Simulation summary

all-amorphous HfO2-on-SiO2 stack, Si atom (bonded to 4 O at 1.60 to 1.65 Å; 3.4 Å from the defect's centre; 2.3 Å into the amorphous SiO2 from the interface) at interstitial H (charge +1; 2.1 Å into the amorphous SiO2 from the interface) in a stack
functional: PBEsol ΔSCF on HSE06 geometries
remark: atoms' shifts narrowly missed their lab check; one small model of the interface; the frozen core made Si's shifts 12% too large in test molecules
final-state (screening) part of the Si 2p shift (relative to the mean line inside the amorphous SiO2 without the defect): -0.23 eV